DFT results

crystal; space group; case; method; remark; result; observed
In2Lu6O; Fm-3m; +2% biaxial strain in (001), no Poisson relaxation; PET-MAD-S 1.6 (machine-learned potential); -; "strain energy per atom 8.200 meV per atom; mean biaxial stress (tension positive) 2.713 GPa"; -
BrI; Cmcm; (001) biaxial strain, ε = -1%; HSE06+D3; -; "calculated lowest direct bandgap 2.518 eV; strain energy per atom 0.299 meV per atom; mean biaxial stress (tension positive) -0.065 GPa"; -
Al8Ni2PtIrW4; Fmm2; -; r²SCAN; doubtful: two programs disagree under PBEsol; extinction coefficient at 589 nm 3.317; -
In2NiLu; Cmcm; -; r2SCAN+rVV10; -; calculated band gap 0.00 eV; -
Zn2SO4; P2/c; -; HSEsol; -; calculated band gap 3.56 eV; -
Cu6Ni2Co3Rh; I4/mmm; -; mBEEF; -; total magnetic moment per atom 0.67 μ_B/atom; -
TaPt2Al5; I4/mmm; -; HSE; -; mean atomic volume 15.3 Å³/atom; -
ordered Hg0.25Zn0.75S0.75Te0.25; R3m; (0001) biaxial strain, ε = -1.6%; PET-MAD-S 1.6 (machine-learned potential); -; mean atomic volume 22.5 Å³/atom; -
inverse spinel Fe3O4; -; -; MS-PBEl; -; "DOS near EF (about ±0.4 eV) 0.503 states/eV per atom; spin polarization around the Fermi energy -76.44 %; highest spin magnetic moment among all atomic sites 3.769 μ_B"; ordered moment = 4 μB (powder, for Fe, 298 K, A (tetrahedral) site, room temperature uncertain)
SrCaIrAuIn4; P1; -; GGA-PBEsol; -; calculated band gap 0.00 eV; -
CuB2SiO6; R-3; -; GGA-PBEsol; -; "DOS near EF (about ±0.2 eV) 0.487 states/eV per atom; spin polarization around the Fermi energy -100 %; highest spin magnetic moment among all atomic sites 0.662 μ_B"; -
Co5Pt2Pd; R3m; spins ferromagnetic; r²SCAN; -; total magnetic moment per atom 1.27 μ_B/atom; -
TaNb2TiSi4; Pmm2; -; r²SCAN; doubtful: it relaxed to a cell whose proportions differ from the given one's by over 8%; ΔHf -0.37 eV atom⁻¹; -
PbB2O4; Cccm; -; GGA-PBEsol; without LO-TO splitting; highest optical phonon frequency at Γ 1214 1/cm; -
MnTeS2; R-3m; +1% biaxial strain in the (0001) plane; HSE; -; "DOS near EF (about ±0.2 eV) 0.419 states/eV per atom; spin polarization around the Fermi energy 48.74 %; highest spin magnetic moment among all atomic sites 3.838 μ_B"; -
Pd2GeSe6; C2/m; -; r2SCAN+D3(BJ); -; "theoretical density 6.741 g/cm3; mean nearest-neighbour distance 2.510 angstrom; lattice constant a 12.35 angstrom; lattice constant b 3.710 angstrom; unit-cell parameter c 8.259 angstrom; conventional unit-cell parameter β 98.59 °"; -